{"compound": "aqueous etch step in which HF and H3O⁺ together break the Si-O bond of the Ga-silicate cluster Si(OH)3-OGa(OH)2(H2O)", "system": "3 further explicit waters, etchant at 1 mol/L, its parts already together, associative path", "method": "ωB97M-V/C-PCM//B3LYP-D4", "remark": "this method missed its lab check; the change with temperature is unreliable; the metal has fewer neighbors than in many solids, so may react far more easily than its film; the metal may hold too few waters; forms with a further bridge, which can be much lower, were left out", "common logarithm of the transition-state theory (TST) rate per bond per second with 1 molar pre-associated etchant at 80 °C": 3.3}
{"compound": "clean (0001) surface of ruthenium", "system": "band of the rock of CH2 bonded to C and three Ru (one mode per cell) at the reacting site after the step ZnEt2 → ZnEt* + Et*, 1.0 nm² cell", "method": "r²SCAN+rVV10", "remark": "such values missed their lab check in r2SCAN+rVV10; the product may have lower forms", "harm. freq. [cm-1]": 618, "harmonic frequency of the deuterated isotopologue (D replacing H) [cm-1]": 464}
{"compound": "monoclinic hafnium(IV) oxide", "space_group": "#14", "system": "Sc–Y complex (Sc_Hf–Y_Hf), charge -1, spin 1/2, about C1 symmetry, nucleus: Hf with 7 O at 2.02 to 2.21 Å, 2.17 Å from the atom with the most spin", "method": "DD-PBE0 on HSE06 geometries", "remark": "this charge is never the stable one", "local spin population from Voronoi analysis [electrons]": -0.014}
{"compound": "rhenium (Re)", "space_group": "#194", "system": "cleavage fracture on (0001) planes", "method": "r2SCAN", "remark": "this method missed its lab check; in r2SCAN the structure is unstable, or nearly so, even before it's strained; may depend on the slab's thickness; leaves out plastic flow and lattice trapping", "K_Ic (Griffith) [MPa m^0.5]": 1.76}
{"compound": "amorphous Al2O3 capped with amorphous HfO2", "system": "Hf atom (bonded to 6 O at 1.92 to 2.23 Å; 3.0 Å from the defect's centre; 5.9 Å into the amorphous HfO2 from the other interface) at interstitial H (charge +1; 4.7 Å into the amorphous HfO2 from the interface) in a stack", "method": "PBEsol ΔSCF on HSE06 geometries", "remark": "atoms' shifts narrowly missed their lab check; one small model of the interface; the frozen core made Hf's shifts 21% too large in test molecules", "Hf 4f binding energy shift with respect to the same atom without the defect [eV]": 0.14, "initial-state term of ΔEB(Hf 4f) relative to the same atom in the defect-free model [eV]": 0.13, "final-state (screening) contribution to the Hf 4f binding energy shift relative to the same atom in the defect-free structure [eV]": 0.01}
{"compound": "amorphous In2O3", "system": "O atom (bonded to 4 In at 2.09 to 2.45 Å), defect-free, quenched sample 7", "method": "HSE06 on r²SCAN geometries", "remark": "such values missed their lab check; a learned potential made the glass; the sign means little, as η is near 1", "¹⁷O QCC (C_Q) [MHz]": -2.94}
{"compound": "MoO2I2 adsorbed on Mo(321) precovered with 7.2 CO per nm²", "system": "1.11 nm² cell", "method": "r²SCAN+rVV10//rev-vdW-DF2", "remark": "the same calculation in rev-vdW-DF2 missed its lab check on clean surfaces; the layer rearranges into a higher form than its reference, and a lower one may exist; it may split as it lands", "Ead (negative = bound) [eV]": -5.04, "change in adsorption energy relative to the clean surface (positive = weaker binding) [eV]": 2.77}
{"compound": "amorphous phase of In-Ga-Zn-O with 1:1:2 cation stoichiometry", "system": "Zn atom (bonded to 4 O; 2.92 Å from the defect) at interstitial H (charge +1; as a hydroxyl; nearest metals In at 2.7 Å, In at 2.8 Å, Zn at 2.9 Å, Zn at 2.9 Å and Ga at 3.1 Å)", "method": "r2SCAN", "remark": "such values missed their lab check; a learned potential made the glass", "zinc-67 quadrupolar coupling C_Q [MHz]": -26.6, "quadrupolar asymmetry parameter ηQ": 0.73}
{"compound": "NiCl2(10-14) with a single NiCl2 unit added", "system": "reaction NiI* + Cl* + HI(g) → NiI2* + HCl(g) at the added Ni atom (originally bonded to 4 Cl), 1.44 nm² cell", "method": "r²SCAN+rVV10", "remark": "not checked against measurements; a lower magnetic state may exist", "reaction energy of ligand uptake [eV]": -0.19}
{"compound": "anatase (titanium(IV) oxide)", "system": "Ni-on-Ti substitution, charge 0, atom: O with 1 Ni at 1.87 Å and 2 Ti at 1.94 Å, 1.9 Å from the defect", "method": "PBEsol ΔSCF on r²SCAN geometries", "remark": "such values missed their lab check; metastable, as the same atoms form a lower defect", "O 1s core-level shift relative to the perfect crystal [eV]": 0.12}
{"compound": "bare (10-10) surface of GaN", "system": "ordered monolayer of the thiol C6H6S (R-SH → RS* + H*, R = phenyl, H* on a surface anion)", "method": "r²SCAN+rVV10 on rev-vdW-DF2 geometries", "remark": "this kind of calculation missed its lab check", "most favourable monolayer density in terms of energy per molecule (of 2.43, 3.04 and 4.06) [molecules/nm²]": 2.43}
{"compound": "CH3 adsorbed on Al-terminated θ-CuAl2(001) precovered with 3.8 (Cp) per nm²", "system": "1.83 nm² cell", "method": "optB88-vdW//rev-vdW-DF2", "remark": "the same calculation in rev-vdW-DF2 missed its lab check on clean surfaces; the surface itself rearranges; the search may have missed a lower arrangement of the layer", "Ead (negative = bound) [eV]": -1.72}
{"compound": "gas-phase ligand exchange via proton transfer Sn(CH3)4 + CH3C(O)OH → Sn(CH3C(O)O)(CH3)3 + CH4", "method": "transition-state theory with Eckart tunneling on PBE0-D3(BJ)//ωB97X-D3(BJ)", "remark": "the same calculation in ωB97M-V missed its lab check on rates", "log10 k at 100 °C (high-pressure limit, k in cm³ molecule⁻¹ s⁻¹)": -27.7, "log10 k at 200 °C (high-pressure limit, k in cm³ molecule⁻¹ s⁻¹)": -25.0, "log10 k at 300 °C (high-pressure limit, k in cm³ molecule⁻¹ s⁻¹)": -23.1, "log10 k at 400 °C (high-pressure limit, k in cm³ molecule⁻¹ s⁻¹)": -21.8}
{"compound": "amorphous indium-gallium oxide (2:1 In:Ga)", "system": "O atom (bonded to 3 In; 2.89 Å from the defect) at interstitial H (charge -1; as H on metal; nearest metals In at 1.7 Å, In at 2.7 Å, In at 2.9 Å, In at 3.3 Å and In at 3.4 Å)", "method": "r2SCAN", "remark": "such values missed their lab check; a learned potential made the glass; usually not the lowest form at this charge; includes a lasting rearrangement of the glass", "¹⁷O QCC (C_Q) [MHz]": 4.57, "quadrupolar asymmetry parameter ηQ": 0.23}
{"compound": "V_O–H complex near the a-ZrO2/a-Al2O3 interface", "system": "5.2 Å into the amorphous Al2O3 from interface 1", "method": "TASK", "remark": "one site in one model; one charge is only metastable; the passivant doesn't stay bonded at the defect; a nearby site is lower; a lower state of another sort isn't counted; includes a wider rearrangement of the stack; its depth differs with its charge; the same calculation in HSE06 missed its lab check", "trap energy ET − EV for the +3/+2 transition, with respect to the a-ZrO2 valence band [eV]": 4.72}
{"compound": "SiO2(101) (α-cristobalite, 4.9 single silanols/nm²)", "system": "band of the Si-O stretch of OH bonded to Si (mixed with the motion of the slab's own bonds; the higher in wavenumber of 2 such; 2 modes per cell) at the reacting site after the step O-H* + SiMe3(NC4H8) → O-SiMe2(NC4H8)* + CH4, 1.6 nm² cell", "method": "rev-vdW-DF2", "remark": "such values missed their lab check in r2SCAN+rVV10; the product may have lower forms", "intensity-weighted band centre (harmonic) [cm-1]": 954}